Relaxed structures from a DFT study of interstitial H near the interface of monoclinic HfO2(001) on amorphous SiO2

They can include metastable forms and reference structures, such as a clean host or a free molecule. Learned potentials proposed many of the starting structures, and made any amorphous part.

A periodic cell (HHf50O178Si39, charge +1), relaxed in r2SCAN:
268
Lattice="11.4649 0 0 0.1224 11.5557 0 0 0 26.6217" pbc="T T T"
O 0.506 4.132 0.045
O 3.9 11.029 0.072
O 10.293 1.903 0.177
O 1.213 6.741 0.195
O 6.102 3.92 0.29
O 9.614 5.294 0.524
O 0.624 9.324 0.52
O 5.412 7.026 0.629
O 2.954 2.519 0.696
O 7.399 0.114 0.786
Hf 3.508 6.748 0.851
Hf 10.027 9.05 1.024
Hf 0.824 2.15 1.072
Hf 7.732 4.441 1.209
Hf 5.665 11.516 1.287
Hf 9.107 0.784 1.453
Hf 2.466 10.08 1.507
Hf 4.665 3.385 1.574
Hf 0.133 5.541 1.59
Hf 6.814 7.918 1.608
O 1.314 0.294 1.748
O 8.272 2.687 1.876
O 5.871 9.649 1.936
O 3.727 5.074 1.987
O 10.653 7.358 1.992
O 7.746 6.153 2.39
O 10.149 10.702 2.431
O 5.489 1.574 2.452
O 0.95 3.764 2.525
O 3.301 8.381 2.515
O 10.864 1.712 2.712
O 8.6 8.676 2.666
O 1.641 6.289 2.838
O 3.99 11.036 2.755
O 6.323 4.071 2.855
O 10.329 5.108 3.224
O 1.309 9.757 3.24
O 8.123 0.57 3.356
O 3.564 2.911 3.364
O 5.871 7.542 3.457
Hf 0.237 0.01 3.651
Hf 9.498 6.967 3.687
Hf 7.188 2.349 3.779
Hf 2.572 4.674 3.791
Hf 4.845 9.303 3.784
Hf 10.907 3.335 4.13
Hf 1.759 7.949 4.121
Hf 8.672 10.289 4.125
Hf 3.944 1.093 4.156
Hf 6.304 5.708 4.215
O 1.95 0.777 4.444
O 8.902 3.048 4.523
O 6.646 10.024 4.464
O 4.326 5.363 4.574
O 11.218 7.579 4.551
O 10.566 10.561 5.042
O 5.869 1.326 5.08
O 1.312 3.624 5.134
O 8.221 5.943 5.101
O 3.639 8.232 5.152
O 11.158 1.472 5.337
O 6.635 3.777 5.416
O 2.051 6.083 5.434
O 8.947 8.4 5.356
O 4.365 10.716 5.359
O 10.517 4.395 5.949
O 1.36 8.979 5.911
O 3.592 2.025 5.997
O 8.284 11.271 5.951
O 5.957 6.619 6.074
Hf 1.567 1.738 6.343
Hf 6.276 10.961 6.327
Hf 8.518 4.066 6.374
Hf 3.925 6.348 6.421
Hf 10.85 8.626 6.351
Hf 9.905 0.417 6.724
Hf 5.341 2.759 6.777
Hf 0.762 5.066 6.824
Hf 7.71 7.357 6.805
Hf 3.098 9.65 6.764
O 8.973 2.237 7.139
O 6.715 9.126 7.111
O 2.129 11.438 7.056
O 4.388 4.537 7.187
O 11.319 6.866 7.242
O 10.883 10.277 7.647
O 6.22 1.041 7.685
O 1.653 3.35 7.742
O 8.584 5.661 7.771
O 4.004 7.964 7.78
O 4.779 10.521 7.944
O 0.097 1.291 7.961
O 7.027 3.627 8.018
O 9.349 8.201 8.032
O 2.449 5.915 8.062
O 8.836 0.086 8.533
O 1.996 9.292 8.515
O 4.304 2.441 8.589
O 11.145 4.708 8.634
O 6.675 7.037 8.696
Hf 7.916 1.872 8.933
Hf 1.087 11.109 8.901
Hf 3.328 4.211 9.016
Hf 5.667 8.807 8.966
Hf 10.226 6.525 9.091
Hf 4.704 0.592 9.318
Hf 0.162 2.897 9.404
Hf 9.377 9.832 9.375
Hf 7.099 5.21 9.463
Hf 2.495 7.556 9.482
O 2.704 0.252 9.682
O 7.389 9.542 9.737
O 9.64 2.438 9.883
O 5.097 4.894 9.889
O 0.53 7.097 9.934
O 11.259 10.127 10.214
O 6.594 0.84 10.274
O 2.029 3.174 10.329
O 8.968 5.38 10.408
O 4.435 7.734 10.408
O 5.135 10.232 10.53
O 0.458 0.993 10.559
O 7.334 3.292 10.556
O 2.833 5.605 10.66
O 9.687 7.925 10.727
O 4.316 1.603 11.103
O 2.113 8.842 11.12
O 8.967 10.957 11.148
O 11.254 3.869 11.274
O 6.717 6.111 11.534
Hf 2.309 1.205 11.558
Hf 9.213 3.623 11.612
Hf 7.058 10.464 11.625
Hf 4.71 5.919 11.665
Hf 0.113 8.252 11.725
Hf 6.13 2.195 11.82
Hf 10.749 11.538 11.848
Hf 3.858 9.465 11.925
Hf 1.559 4.588 12.057
Hf 8.404 7.028 12.401
O 7.523 8.76 12.384
O 3.021 11.137 12.371
O 5.002 3.852 12.509
O 1.461 6.883 12.59
O 11 9.834 12.717
O 9.639 1.663 12.806
O 7.214 0.668 12.896
O 2.536 2.884 12.87
O 4.009 7.708 13.022
O 7.607 3.075 13.068
O 9.352 4.941 13.097
O 5.456 10.506 13.107
O 0.697 0.66 13.156
O 10.476 7.077 13.178
O 3.281 5.393 13.296
O 4.776 1.592 13.634
Si 3.994 3.096 13.57
Si 2.712 6.887 13.615
Si 8.252 1.708 13.666
O 0.475 4.782 13.67
Si 10.588 5.589 13.943
Si 5.027 0.041 14.269
O 1.596 9.825 14.277
O 8.041 6.91 14.367
Si 0.827 11.291 14.478
O 10.774 11.029 15.042
O 3.877 3.524 15.077
O 2.293 7.406 15.091
O 3.923 11.023 15.109
O 8.207 1.682 15.287
O 6.144 0.243 15.405
O 10.401 5.402 15.536
Si 1.588 8.798 15.549
O 8.929 9.103 15.515
O 1.514 0.418 15.726
Si 8.197 7.658 15.773
O 11.496 8.636 15.931
Si 10.318 9.769 15.973
Si 6.892 1.391 16.245
Si 2.887 11.122 16.331
O 5.992 2.74 16.44
O 6.746 7.84 16.436
Si 4.603 3.591 16.505
O 2.406 9.604 16.71
O 4.795 5.165 16.794
O 9.007 6.899 16.986
Si 10.234 5.857 17.072
O 3.521 2.985 17.532
O 10.18 10.322 17.467
O 3.406 0.328 17.592
O 0.111 6.593 17.597
O 4.535 7.731 17.631
O 7.218 0.793 17.709
Si 6.043 8.337 17.786
O 6.299 9.923 17.827
Si 4.175 6.17 17.911
O 2.593 6.003 18.049
O 10.01 4.646 18.168
Si 3.062 1.706 18.386
O 1.484 1.712 18.701
Si 7.024 11.08 18.694
Si 1.192 6.332 18.759
Si 10.035 10.545 19.043
O 6.556 7.761 19.234
O 4.899 5.711 19.284
O 10.738 0.315 19.438
O 8.444 10.661 19.369
Si 10.716 4.336 19.625
O 0.691 5.077 19.646
O 3.966 1.756 19.712
O 1.317 7.633 19.695
Si 0.355 1.436 19.837
O 5.936 11.384 19.844
O 10.703 9.305 19.851
O 10.955 2.786 19.976
Si 6.072 6.471 20.083
O 7.346 5.515 20.29
O 1.744 10.083 20.426
Si 0.666 8.866 20.48
Si 4.786 0.751 20.663
O 9.809 4.912 20.841
O 1.158 0.973 21.193
Si 8.337 4.995 21.451
O 5.403 6.789 21.549
Si 2.156 11.192 21.543
O 3.763 11.457 21.46
O 5.781 1.637 21.577
O 7.808 3.517 21.936
O 5.281 4.159 21.933
O 0.441 8.483 22.048
Si 6.324 2.97 22.275
Si 5.023 5.614 22.598
O 8.293 6.076 22.679
O 1.717 10.562 22.999
O 3.543 5.583 23.201
Si 0.687 9.34 23.391
O 6.256 2.577 23.865
O 5.988 5.757 23.893
Si 7.393 6.525 23.951
O 10.754 9.869 23.982
O 4.166 0.71 24.071
O 7.144 8.116 24.092
O 1.593 4.458 24.287
O 10.024 0.761 24.38
O 10.772 3.179 24.491
O 8.245 10.439 24.47
Si 4.941 2.1 24.632
Si 3.139 4.776 24.55
O 1.263 8.386 24.573
O 3.879 3.293 24.744
O 10.786 5.714 24.808
Si 9.771 10.814 24.824
Si 0.207 4.39 25.064
Si 7.228 9.369 25.114
O 5.768 10.151 25.156
Si 10.91 1.77 25.256
O 8.122 6.012 25.312
Si 4.723 11.355 25.336
O 0.968 1.507 25.721
Si 9.651 6.258 25.809
O 3.459 5.601 25.867
O 5.357 1.232 26.017
O 9.99 7.797 26.067
Si 1.356 8.216 26.164
H 2.946 2.489 26.347
O 9.907 10.762 26.451
O 2.898 8.599 26.595
O 7.674 8.879 26.609

A periodic cell (HHf50O178Si39, net moment 1 μB), relaxed in HSE06:
268
Lattice="11.4649 0 0 0.1224 11.5557 0 0 0 26.6217" pbc="T T T"
O 0.451 4.132 0.027
O 7.838 8.836 0.039
O 3.834 11.033 0.055
O 10.243 1.916 0.159
O 1.218 6.726 0.179
O 6.178 4.231 0.341
O 9.62 5.352 0.49
O 0.612 9.315 0.53
O 5.375 7.148 0.582
O 7.386 0.162 0.68
O 2.84 2.592 0.73
Hf 3.504 6.701 0.808
Hf 9.992 9.044 1
Hf 5.502 0.01 1.109
Hf 0.791 2.155 1.059
Hf 7.805 4.478 1.267
Hf 9.068 0.782 1.425
Hf 4.751 3.302 1.456
Hf 2.453 10.082 1.487
Hf 0.124 5.549 1.572
Hf 6.781 7.945 1.618
O 1.275 0.288 1.737
O 8.247 2.658 1.877
O 3.756 5.03 1.927
O 5.903 9.705 1.918
O 10.635 7.359 1.986
O 7.729 6.179 2.427
O 10.128 10.694 2.409
O 5.505 1.518 2.469
O 0.92 3.777 2.512
O 3.287 8.395 2.507
O 10.853 1.716 2.704
O 8.597 8.669 2.684
O 3.969 11.041 2.714
O 1.659 6.281 2.805
O 6.339 4.036 2.872
O 10.29 5.096 3.183
O 1.301 9.758 3.243
O 8.113 0.545 3.328
O 3.597 2.898 3.302
O 5.84 7.545 3.435
Hf 0.236 0.005 3.619
Hf 2.612 4.645 3.712
Hf 9.496 6.969 3.679
Hf 4.841 9.331 3.734
Hf 7.182 2.322 3.762
Hf 3.955 1.093 4.101
Hf 10.905 3.334 4.108
Hf 1.769 7.944 4.094
Hf 8.667 10.286 4.106
Hf 6.3 5.698 4.189
O 1.949 0.789 4.418
O 8.9 3.037 4.521
O 11.224 7.569 4.542
O 6.649 10.001 4.477
O 4.329 5.359 4.557
O 10.556 10.562 5.03
O 5.862 1.321 5.085
O 1.315 3.626 5.103
O 8.213 5.941 5.099
O 3.639 8.244 5.133
O 11.162 1.471 5.324
O 4.368 10.717 5.332
O 6.639 3.773 5.417
O 2.064 6.078 5.407
O 8.958 8.389 5.357
O 10.52 4.405 5.921
O 1.366 8.972 5.897
O 8.283 11.284 5.935
O 3.595 2.041 5.957
O 5.958 6.626 6.048
Hf 1.581 1.744 6.3
Hf 8.522 4.065 6.348
Hf 10.861 8.625 6.328
Hf 6.278 10.963 6.3
Hf 3.928 6.354 6.384
Hf 9.909 0.42 6.701
Hf 3.101 9.655 6.733
Hf 5.336 2.76 6.752
Hf 0.772 5.069 6.784
Hf 7.707 7.356 6.787
O 2.131 11.442 7.038
O 8.981 2.24 7.137
O 6.726 9.131 7.114
O 4.391 4.545 7.177
O 11.32 6.863 7.229
O 10.882 10.281 7.632
O 6.216 1.048 7.681
O 1.652 3.359 7.719
O 8.578 5.665 7.759
O 4.001 7.971 7.761
O 0.107 1.293 7.946
O 4.785 10.525 7.924
O 7.037 3.625 8.009
O 2.454 5.919 8.04
O 9.358 8.198 8.028
O 8.837 0.085 8.518
O 2.003 9.3 8.498
O 4.295 2.441 8.564
O 11.146 4.705 8.606
O 6.668 7.035 8.678
Hf 7.919 1.87 8.911
Hf 5.671 8.808 8.938
Hf 1.09 11.112 8.872
Hf 3.328 4.213 8.985
Hf 10.231 6.516 9.064
Hf 4.707 0.596 9.295
Hf 0.16 2.899 9.378
Hf 7.101 5.208 9.439
Hf 9.377 9.834 9.356
Hf 2.49 7.559 9.451
O 2.707 0.263 9.663
O 7.392 9.539 9.736
O 9.643 2.437 9.877
O 5.099 4.894 9.88
O 0.529 7.099 9.919
O 11.254 10.135 10.195
O 6.591 0.846 10.267
O 2.021 3.183 10.313
O 8.963 5.371 10.384
O 4.426 7.74 10.388
O 0.467 0.994 10.549
O 7.34 3.292 10.543
O 5.138 10.232 10.512
O 2.835 5.605 10.642
O 9.693 7.91 10.729
O 4.319 1.616 11.079
O 2.11 8.832 11.102
O 8.972 10.953 11.139
O 11.253 3.879 11.25
Hf 2.321 1.213 11.529
O 6.717 6.126 11.523
Hf 9.216 3.628 11.588
Hf 4.711 5.927 11.635
Hf 7.062 10.465 11.607
Hf 0.111 8.246 11.706
Hf 6.129 2.204 11.805
Hf 10.758 11.534 11.833
Hf 3.851 9.467 11.895
Hf 1.556 4.593 12.035
O 3.011 11.136 12.339
Hf 8.4 7.039 12.404
O 7.524 8.77 12.388
O 5.009 3.863 12.504
O 1.456 6.874 12.577
O 11.024 9.834 12.702
O 9.636 1.649 12.799
O 7.204 0.672 12.884
O 2.543 2.893 12.854
O 4 7.709 12.997
O 7.617 3.07 13.051
O 9.341 4.955 13.08
O 5.443 10.514 13.091
O 0.689 0.657 13.161
O 10.473 7.079 13.186
O 3.281 5.393 13.28
O 4.783 1.608 13.609
Si 3.995 3.112 13.556
O 0.464 4.778 13.648
Si 2.71 6.886 13.592
Si 8.25 1.702 13.65
Si 10.581 5.584 13.931
Si 5.025 0.059 14.241
O 1.601 9.832 14.278
O 8.028 6.922 14.377
Si 0.816 11.286 14.476
O 10.769 11.009 15.045
O 3.889 3.513 15.074
O 2.301 7.415 15.067
O 3.905 11.094 15.089
O 8.199 1.669 15.273
O 6.136 0.241 15.387
O 10.401 5.379 15.526
Si 1.616 8.808 15.544
O 8.961 9.074 15.555
O 1.486 0.404 15.743
Si 8.2 7.643 15.79
O 11.537 8.654 15.972
Si 10.34 9.762 15.999
Si 6.89 1.376 16.236
Si 2.887 11.14 16.324
O 6.007 2.735 16.435
Si 4.615 3.579 16.502
O 6.762 7.86 16.474
O 2.461 9.604 16.687
O 4.781 5.155 16.797
O 8.995 6.848 16.985
Si 10.232 5.821 17.065
O 3.56 2.965 17.545
O 10.191 10.332 17.484
O 3.399 0.327 17.598
O 0.104 6.565 17.585
O 7.194 0.76 17.697
O 4.551 7.697 17.673
Si 6.059 8.295 17.843
Si 4.162 6.14 17.93
O 6.299 9.88 17.947
O 2.576 5.994 18.068
O 10.013 4.626 18.178
Si 3.097 1.699 18.414
O 1.522 1.738 18.73
Si 7.029 11.085 18.739
Si 1.173 6.345 18.764
Si 10.055 10.582 19.055
O 4.869 5.646 19.293
O 6.574 7.654 19.258
O 10.764 0.352 19.422
O 8.469 10.703 19.388
O 4 1.74 19.74
Si 10.694 4.347 19.653
O 0.644 5.134 19.691
O 1.309 7.672 19.656
Si 0.382 1.459 19.85
O 10.727 9.356 19.875
O 5.975 11.428 19.906
O 10.988 2.807 19.993
Si 6.05 6.376 20.104
O 7.287 5.376 20.312
O 1.783 10.096 20.44
Si 0.689 8.892 20.484
Si 4.816 0.776 20.741
O 9.753 4.871 20.858
O 1.17 0.979 21.201
Si 8.29 4.946 21.502
O 3.775 11.488 21.528
O 5.376 6.726 21.552
Si 2.169 11.206 21.566
O 5.787 1.629 21.696
O 0.468 8.488 22.04
O 7.807 3.496 22.094
O 5.309 4.117 22.066
Si 6.328 2.928 22.47
O 8.229 6.119 22.639
Si 5.012 5.591 22.652
O 1.7 10.578 23.004
O 3.521 5.555 23.212
Si 0.676 9.349 23.39
O 5.969 5.825 23.933
Si 7.379 6.579 23.946
O 10.729 9.887 23.93
O 6.272 2.531 24.048
O 7.119 8.163 24.131
O 1.576 4.409 24.273
O 4.426 0.624 24.383
O 9.992 0.765 24.36
O 10.741 3.17 24.469
Si 3.127 4.698 24.54
O 8.235 10.433 24.493
O 1.24 8.407 24.574
O 3.851 3.231 24.681
O 10.795 5.698 24.754
Si 9.763 10.818 24.81
Si 4.972 2.077 24.906
Si 0.19 4.368 25.041
Si 4.338 10.737 25.12
Si 10.867 1.771 25.25
Si 7.268 9.364 25.208
O 8.174 6.088 25.259
O 5.838 10.115 25.492
O 0.916 1.495 25.715
O 3.45 5.548 25.844
Si 9.695 6.293 25.761
O 10.125 7.806 26.019
Si 1.321 8.211 26.166
H 2.903 2.372 26.413
O 9.932 10.76 26.427
O 5.211 1.826 26.497
O 2.869 8.585 26.582
